With HSE, we obtain for an O vacancy near the interface of Al2O3 on In-terminated InP(001) (0.1 Å into the amorphous Al2O3 from interface 1, the upper cation-terminated (001) face of InP against Al2O3, at a site bonded to 1 Al + 2 In) (remark: one site in one model; a metastable level; includes a wider rearrangement of the stack; not converged with the cell's size; this method missed its lab check) an Et − Ev (+1/0), InP of 0.22 eV, a (+1/0) charge transition level below the CBM of InP of 1.10 eV, a +1/0 trap level above the valence band edge of amorphous Al2O3 of 1.92 eV and a separation between the amorphous Al2O3 conduction-band edge and the +1/0 trap level, EC − Et of 3.51 eV.
Calculations on a P vacancy near the interface of HfO2 on In-terminated InP(001) (8.0 Å into the InP from interface 1, the upper cation-terminated (001) face of InP against HfO2, at a site bonded to 4 In) with TASK (remark: one site in one model; one charge is only metastable; not converged with the cell's size; the same calculation in HSE06 missed its lab check) yield an Et − Ev (+3/+1), InP of -0.16 eV and an Et − Ev (+2/+1), InP of -0.42 eV.